{"compound": "TaZnNa2O4", "space_group": "P-6m2, #187", "method": "DFT-PBE", "remark": "doubtful", "DOS near EF (about ±0.4 eV) [states/eV per atom]": 0.124}
{"compound": "C15 Zn2Hf", "system": "Ta(Hf), 12.5% Ta substitution", "method": "SCAN", "remark": "doubtful", "DOS near EF (about ±0.4 eV) [states/eV per atom]": 0.842}
{"compound": "RbCd4As3", "space_group": "R-3m", "system": "K substituting for Rb, 1 in 4", "method": "LAK", "DOS near EF (about ±0.4 eV) [states/eV per atom]": 0.029}
{"compound": "KNa4Ba", "space_group": "P-6m2", "method": "DFT-PBE", "DOS near EF (about ±0.4 eV) [states/eV per atom]": 0.749}